Formula	Space group	Method	Remark	Result
Ni3 O15 Se4	Cmcm, no. 63	r2SCAN+U+rVV10	the magnetic order is undecided	largest atomic moment 1.72 μB; magnetisation 0.08 T; lead of parallel spins over the best other order -8 meV per magnetic atom
Mn5NiPd20I2	P4mm	r²SCAN	the magnetic order is undecided	largest atomic moment 4.21 μB; magnetisation 0.20 T; size of the spin polarisation at Fermi level 26 %; lead of parallel spins over the best other order -27 meV per magnetic atom
As2 Bi14 Mg3 Ni5 O48	Cmmm, no. 65	r2SCAN+U	the magnetic order is undecided	largest atomic moment 1.69 μB; magnetisation 0.03 T; size of the spin polarisation at Fermi level 8 %; lead of parallel spins over the best other order -9 meV per magnetic atom
FeSi-type CoGe	-	r²SCAN	the magnetic order is undecided	largest atomic moment 0.50 μB; magnetisation 0.00 T; size of the spin polarisation at Fermi level 0.00 %; lead of parallel spins over the best other order -2.5 meV per magnetic atom